DFT results

hydroxylated m-ZrO2(-111) at a bridging OH coverage of 4.5 nm⁻², I atom (bonded to Si) of intact adsorbed SiH2I2, at a coverage of 0.75/nm² by r2SCAN+rVV10 (remark: at best metastable, as a reacted form is lower; a bond of the surface opens) → length of the I–Si bond 2.60 Å, z − z(top heavy atom of the adsorbate-free surface) 3.2 Å